- TiCo8 in I4/mmm, -2.4% uniaxial strain along [001], other dimensions held: MEAM (force field) strain-induced change in total energy 5.510 meV/atom, σ (uniaxial, tension positive) -6.627 GPa
- Y5S6 in C2/m, shear strain of +1.12% between the [010] and [001] directions: PET-OMat-S (machine-learned potential) strain-induced change in total energy 0.389 meV/atom, τ 0.488 GPa
- RuNi2Cu3 in Pm, +2% biaxial strain in the (010) plane, other dimensions held: MACE-MPA-0 (machine-learned potential) strain-induced change in total energy 11.52 meV/atom, mean in-plane stress σ∥ (positive = tensile) 7.295 GPa
- Sn5STe4 in Imm2, +3% (100) biaxial strain: DFT (PBEsol) strain-induced change in total energy 13.05 meV/atom, mean in-plane stress σ∥ (positive = tensile) 2.169 GPa
- U2NiZnSn2 in P-6m2, +3% (0001) biaxial strain: SevenNet-l3i5 (machine-learned potential) strain-induced change in total energy 22.34 meV/atom, mean in-plane stress σ∥ (positive = tensile) 5.894 GPa
- Pb2CdSnS4 in P4mm, +0.5% (001) biaxial strain: DFT (PBEsol) strain-induced change in total energy 0.404 meV/atom, mean in-plane stress σ∥ (positive = tensile) 0.702 GPa
- rhombohedral KNbO3 in R3m, +0.75% shear strain between [11-20] and [1-100]: DFT-LDA strain-induced change in total energy 0.200 meV/atom, τ 0.638 GPa
- VSn4 in I-42m, +2% [100] uniaxial strain, lateral dimensions fixed: PET-OMat-S (machine-learned potential) strain-induced change in total energy 0.356 meV/atom, σ (uniaxial, tension positive) 0.952 GPa